Q: What does PBEsol give for alpha-ditantalum carbide (+3% uniaxial strain along [0001])?
A: The uniaxial stress (tension positive) is 12.58 GPa.

Q: What does r2SCAN give for Li3Au (Fm-3m) (+3% uniaxial strain along [001], other dimensions held)?
A: The uniaxial stress (tension positive) is 1.111 GPa.